[optB86b-vdW on r2SCAN geometries] ZrSi2 (Cmcm), Zn in an interstitial position (remark: not checked against measurements): solution energy (against bulk Zn) = 2.15 eV
[DD-r2SCAN] wurtzite GaN, P–vacancy defect pair (P_N–V_N), total spin moment of 1 μB in the +2 charge state and 0 μB in the +1 charge state (remark: one charge is never the lowest (negative U); such barriers missed their lab check, and real ones can be far lower): classical capture barrier from the configuration-coordinate curves (electron capture at charge +2) = 1.34 eV, Marcus capture barrier (electron capture at charge +2) = 1.53 eV, classical capture barrier from the configuration-coordinate curves (hole capture at charge +1) = 0.00 eV, Marcus capture barrier (hole capture at charge +1) = 0.01 eV
[PBEsol on HSE06 geometries] α-Al2O3 (R-3c), Zn–Zn defect pair (Zn_Al–Zn_Al), charge -1, spin 1/2, about C1 symmetry, nucleus: O with 3 Al at 1.82 to 1.95 Å and 1 Zn at 2.15 Å, 2.78 Å from the atom with the most spin (remark: HSE06, which gave the structure, may spread the hole too far; the sign means little, as η is near 1): quadrupole coupling eQVzz/h of ¹⁷O = 1.66 MHz
[r2SCAN+rVV10] a Ga dangling bond (backed by three N) near the interface of Si3N4 on the polar faces of GaN, 0.6 Å into the GaN from interface 1, the Ga face, (0001), of GaN against Si3N4, total charge 0, reaction: Ga• + H2 → Ga-H + H (remark: one path at one site in one model; not checked against measurements): reaction energy from separated reactants to separated products = 1.27 eV
[HSE06 on r2SCAN geometries] an extra Y atom in amorphous SiOCN with 11% H, charge +3, Fermi level at mid-gap, mean over cells' lowest sites (remark: not checked against measurements; the glass is a bond-switching model; the glass settled further in some cells): solution energy (against a free Y atom) = -3.01 eV
[r2SCAN+rVV10] β-Si3N4(0001) functionalized with NH2 at 6.0/nm² and NH at 6.0/nm², band of the antisymmetric N-H stretch of weakly hydrogen-bonded NH2 bonded to Hf and Si (the lower in wavenumber of 2 such; one mode per cell) at the reacting site after the step N-H* + N-HfCl3* → (N)2HfCl2* + HCl (earlier: HfCl4 binds at N-H and loses Cl as HCl), cell area 1.5 nm² (remark: such values missed their lab check in r2SCAN+rVV10; the product may have lower forms): harmonic wavenumber = 3491 cm-1, harmonic wavenumber with D in place of H = 2568 cm-1
[r2SCAN+rVV10] bilayer of MoSSe (Se-Mo-S from the bottom) on MoSSe (S-Mo-Se from the bottom) sliding from AbA BcB to AbA CaC stacking, compressive normal stress of 4 GPa across the layers, letters run bottom to top, capital letters denote anions (remark: not checked against measurements): energy of a shear domain wall (Frenkel-Kontorova model) = 1.367 eV/nm, energy of a tensile domain wall (Frenkel-Kontorova model) = 2.215 eV/nm, width of a tensile domain wall (Frenkel-Kontorova model) = 4.31 nm
[G0W0@ωB97X-D3(BJ)//ωB97X-D3(BJ)] gaseous Al(vinyl)3, name: trivinylaluminium (remark: not checked against measurements): binding energy of occupied level 2 (counted from the highest, with levels of like energy grouped) = 10.3 eV, binding energy of occupied level 3 (counted from the highest, with levels of like energy grouped) = 10.6 eV, binding energy of occupied level 4 (counted from the highest, with levels of like energy grouped) = 12.5 eV, binding energy of occupied level 5 (counted from the highest, with levels of like energy grouped) = 13.7 eV, binding energy of occupied level 6 (counted from the highest, with levels of like energy grouped) = 14.2 eV, binding energy of occupied level 7 (counted from the highest, with levels of like energy grouped) = 15.6 eV
[PBE0-D3(BJ) on r2SCAN+rVV10 geometries] BPSG with an atomic ratio B:P:Si = 3:2:14 (modeled as Si28B6P4O75), reaction B-O + CH3OH → B-OCH3 + H-O of one molecule with one B-O bond, local geometry of one site picked for a low-energy final state: 1.35 Å bond from the attacked B (3 O ligands) to the leaving O (bound to 1 B and 1 Si, 155° apart) (remark: barely checked against measurements; the glass is a bond-switching model; probably about 0.2 eV too low, to judge by coupled cluster on molecules; a higher saddle may lie on the way): transition-state energy (relative to the free gas and the empty glass) = 0.87 eV, activation barrier (from the molecule's lowest state beside the bond) = 1.54 eV
[r2SCAN+rVV10 on rescaled rev-vdW-DF2 geometries] Pd in place of one Si atom 0.3 Å below the Si-terminated C49-TiSi2(021) surface, axes a < c < b (remark: the same calculation in rev-vdW-DF2 missed its lab check on pure metals; the real surface would probably be partly covered by its own adatoms): substitution energy (Pd taken from solid Pd, Si returned to solid Si) = -0.33 eV, segregation energy (from the like site 5.1 Å deep, negative if this site is favored) = -0.42 eV
[HSE06 on r2SCAN+rVV10 geometries] polar orthorhombic (Pca21) ZrO2 with Al on 12.5% of the cation sites and compensating vacancies on 3.12% of the O sites, with the dopants clustered on neighbouring sites, stress-free, Zr28Al4O62 cell, uniform polarization reversal through the tetragonal structure (remark: not checked against measurements; the tetragonal structure is distorted; the reversed state isn't stable): barrier to reach the tetragonal phase = 12.8 meV per formula unit
[TASK] O_i near the SiO2/4H-SiC(11-20) interface, 0.8 Å from interface 1 in a-SiO2, bonded to 2 Si for q = +1 and to 2 Si for q = -2 (remark: one site in one model; its rebonding leaves an atom further out short of a bond; the defect moves or rebonds away from this site; a charge may be bound only by the small cell; its depth differs with its charge; the same calculation in HSE06 missed its lab check): effective correlation energy U (charge 0) = -0.08 eV
[optB86b-vdW] bilayer of GaSe-type In2SeTe (Se-In-In-Te from the bottom) on GaSe-type In2SeTe (Te-In-In-Se from the bottom) sliding from AbbA BaaB to AbbA CbbC stacking, stacking notation starts at the bottom, capitals mark anions (remark: not checked against measurements): lattice constant (fixed at the lone layer's) = 4.169 Å
[PBEsol ΔSCF on r2SCAN+rVV10 geometries] wurtzite (B4) ZnO with a bare (10-10) surface, C atom (in C6H18N3Sn; bonded to 3 H and N; one of 6 alike) of the adsorbed product of the step Sn(NMe2)4 → Sn(NMe2)3* + NMe2*, coverage = 0.75/nm2 (remark: not checked against measurements; the product may have lower forms): core-level C 1s binding-energy shift (relative to C bonded to 3 H and N in gaseous Sn(NMe2)4) = 0.30 eV
[PBEsol (partly with r2SCAN force constants) + T-matrix and Boltzmann transport] diamond-cubic Ge, substitutional Ir, defects of charge -1, ignoring scattering from mobile carriers (remark: the same calculation in r2SCAN missed its lab check on dopants that give free carriers; rough, as its electronic state depends on the k-points; the host's gap nearly or wholly closes in this functional; the force constants are rough; sensitive to a small gap between the defect's levels): threshold defect concentration (lowering the lattice thermal conductivity at 300 K by 10%) = 1.1e+18 cm⁻³, threshold defect concentration (lowering the lattice thermal conductivity at 300 K by 50%) = 3.4e+19 cm⁻³
[PBEsol on HSE06 geometries] polar orthorhombic HfO2 (Pca21), N–Zr defect pair (N_O–Zr_Hf), charge 0, spin 1/2, on the O site with 3 Hf at a mean 2.10 Å, about C1 symmetry, nucleus: Hf with 1 N at 2.10 Å and 6 O at 2.11 to 2.24 Å, 2.1 Å from the atom with the most spin (remark: the electron may be partly the host's own): net spin on the atom (in its Voronoi cell) = -0.001 electrons
[HSE06 on r2SCAN geometries] amorphous In-Ga-Zn-O (In:Ga:Zn = 3:1:1), In atom (with a share of the trapped electrons; neighbours O at 2.15, 2.15, 2.21, 2.26 and 2.29 Å; nearest metal Ga at 3.02 Å; 2.08 Å from the defect) at an O vacancy (charge 0; the missing O was bonded to 4 In; nearest metals In at 1.8 Å, In at 2.1 Å, In at 2.4 Å, In at 2.6 Å and In at 3.8 Å) (remark: such values missed their lab check, which had only other elements; a learned potential made the glass): quadrupole coupling C_Q of ¹¹⁵In = 116 MHz, field-gradient asymmetry η = 0.36
[r2SCAN] ferroelectric LiTaO3 (R3c), Ce on Li's site: distance from the Ce atom to its nearest neighbour, O (charge +3) = 2.15 Å, displacement of the Ce atom from the lattice site (charge +3) = 0.45 Å, distance from the Ce atom to its nearest neighbour, O (charge +2) = 2.23 Å, displacement of the Ce atom from the lattice site (charge +2) = 0.52 Å, distance from the Ce atom to its nearest neighbour, O (charge +1) = 2.23 Å, displacement of the Ce atom from the lattice site (charge +1) = 0.62 Å
[r2SCAN] amorphous In-Ga-Zn-O (In:Ga:Zn = 1:3:6), Ga atom (neighbours O at 1.83, 1.85 and 1.92 Å; H at 1.58 Å; nearest metal Ga at 2.94 Å; 1.58 Å from the defect) at an O vacancy holding one H (charge -1; as H on metal; the missing O was bonded to 1 Ga and 3 Zn; nearest metals Ga at 1.8 Å, Zn at 2.0 Å, Zn at 2.0 Å, Zn at 2.6 Å and In at 3.3 Å) (remark: not checked against measurements; a learned potential made the glass; it may ionize in a larger cell; metals trap two of the electrons, and in HSE06 such forms are almost never as stable as charge +1; without the cell's charged background, about 0.2 eV higher per unit of positive charge; with the core hole its sign may differ): initial-state Ga 1s binding-energy shift (relative to its element's mean in the defect-free film) = 0.24 eV, initial-state Ga 1s binding-energy shift (relative to the same atom without the defect) = 0.45 eV
[rev-vdW-DF2 on r2SCAN+rVV10 geometries] one Pt atom on unsupported 1H-MoS2 monolayer at 2% biaxial tensile strain with a closest pair of S vacancies split between the two faces (remark: not checked against measurements; the top is a crossing of two electronic states; leaving the opening costs more): barrier to pass through the sheet from where it lands = 1.48 eV
[PBEsol] Nb-substituted perovskite KTaO3 (6 Nb on Ta sites per 8 formula units), one quasirandom supercell, unstressed, monoclinic Cm, pseudocubic a ≤ b ≤ c, single domain at T = 0 K under constant strain (remark: the same calculation in r2SCAN+rVV10 missed its lab check; functionals disagree over twofold along one direction; the cell is polar, so this may be a frozen ferroelectric's response; one mode may be slightly unstable; the soft mode is very sensitive to the pseudopotentials): mean static permittivity = 69.7, static permittivity along a = 76.0, static permittivity along b = 76.0, static permittivity along c = 57.2
[HSE06 on r2SCAN+rVV10 geometries] layered hexagonal (held flat) AlN with Mg on 25% of the cation sites and Hf on 25% of the cation sites, with the dopants confined to every second basal plane, variable-cell relaxation to zero stress, Al24Mg12Hf12N48 supercell (remark: this method missed its lab check): theoretical band gap (counting any defect levels) = 2.97 eV
[DD-RSH-CAM] BiSbTe3 (P2/m), Sn on Bi's site, an ordered alloy (remark: this method missed its lab check): highest stable charge = 0.00 e, lowest stable charge = -1 e
[rev-vdW-DF2] bare Cu(110), ordered monolayer of the carboxylic acid C9H18O2 (R-COOH → RCOO* + ½ H2, R = octyl), 3.72 molecules per nm², 1 per cell (remark: not checked against measurements; a thicker slab binds a little more weakly): reaction energy per molecule (from the uncoated surface and the gas, negative if favourable) = -1.73 eV, reaction energy per area (from the uncoated surface and the gas, negative if favourable) = -6.4 eV/nm²
[harmonic transition-state theory on r2SCAN+rVV10//rev-vdW-DF2] dissociation of adsorbed SiH3CH3 into adsorbed CH3 and SiH3 on the Si-terminated (112) surface of tetragonal MoSi2 carrying 12.1 O atoms per nm², surface cell area 1.24 nm² (remark: the same calculation in rev-vdW-DF2 missed its lab check on clean surfaces' barriers; the surface itself rearranges; the layer has a lower arrangement that the search missed; may include a further rebuilding of the surface; only an estimate, as no saddle converged): log10 of the forward rate constant in s⁻¹ (200 °C) = -0.8, log10 of the forward rate constant in s⁻¹ (300 °C) = 1.2, log10 of the forward rate constant in s⁻¹ (400 °C) = 2.5
[PBEsol] polar orthorhombic (Pca21) Hf0.25Zr0.75O2 with Ba on 6.25% of the cation sites and compensating vacancies on 3.12% of the O sites, stress-free, one quasi-random Zr23Hf7Ba2O62 cell, uniform polarization reversal with oxygen crossing the cation planes, through Pbcm (remark: not checked against measurements): switching barrier = 119.7 meV per formula unit, energy of the reversed state relative to the start, with the dopants left in place = 0.3 meV per formula unit, spontaneous polarization (half the charge switched along c) = 60.3 μC/cm²
[PBEsol at r2SCAN's lattice] 4H-SiC (P63mc), O on C's site next to P on Si's site, 4H polytype, charge +2, Cs symmetry, local vibrational mode: the only one, mostly of atoms other than the defect's P and O, in a phonon gap (remark: its lab check passed, but had no case like this): harmonic wavenumber = 710 cm-1
[r2SCAN+rVV10//rev-vdW-DF2] formation of O2* and O* from O3* on the Rh(111) slab with Cp preadsorbed at a surface density of 1.3 nm⁻², surface cell area 1.57 nm² (remark: the same calculation in rev-vdW-DF2 missed its lab check on clean surfaces' barriers; no saddle, as the path falls straight to the products; the slab's lower magnetic state isn't used; a reactant or product has no intact minimum): energy of the proposed path's top above the separately adsorbed products = 2.39 eV, energy of the proposed path's top relative to the gas-phase reactant = -3.58 eV
[HSE06 on r2SCAN geometries] amorphous In-Ga-Zn oxide (In:Ga:Zn = 5:1:6), Zn atom (bonded to 4 O; 2.86 Å from the defect) at an O vacancy (charge 0; the missing O was bonded to 2 In and 2 Zn; nearest metals In at 1.6 Å, In at 1.9 Å, Zn at 2.3 Å, Zn at 2.7 Å and Zn at 2.9 Å) (remark: such values missed their lab check; a learned potential made the glass; the sign means little, as η is near 1): quadrupole coupling C_Q of ⁶⁷Zn = -13.4 MHz
[r2SCAN with HSE06 band edges] ordered Sc0.125Al0.875N (Cm), Pb replacing Sc, ordered alloy, chemical potentials referenced to the elemental phases (remark: not checked against measurements): formation energy with Fermi level in mid gap = 6.14 eV, most stable charge with Fermi level in mid gap = 1 e
[r2SCAN+rVV10] unsupported 6-cation-layer ZrO2 (-111) slab cleaved from the monoclinic P21/c phase, bare, defects per 44 Å²: 2 La on Zr and 1 V_O, dopant position: cation layer 2 (surface = 1) (remark: not checked against measurements; includes a move of the O vacancy to the surface): shortest distance from La to O vacancy = 4.70 Å, mean change in the bond vectors far from the dopants = 0.05 Å
[r2SCAN with HSE06 band edges] Al8SbAs7 (F-43m), interstitial B, an ordered alloy (remark: a lower state may be missing; a further charge may be stable): highest stable charge = 1 e, lowest stable charge = -1 e